DFT results

Ag2TiSe3 (silver titanium selenide) (Imm2) by DFT-HSE06 (remark: doubtful: it includes the strain energy of another functional's geometry) → formation energy from the elements -0.66 eV per atom
CaSn2Sb (P4/mmm), -4.5% biaxial strain in the (001) plane, other dimensions held by DFT-r2SCAN (remark: doubtful) → mean magnitude of the group velocity on the Fermi surface 8.300 10⁵ m/s, strain-induced change in total energy 47.93 meV per atom